DFT results

HSE06 run on In2Al2PSb3 (010) surface (space group Cm), 6.6 Å slab finished: calculated band gap = 0.80 eV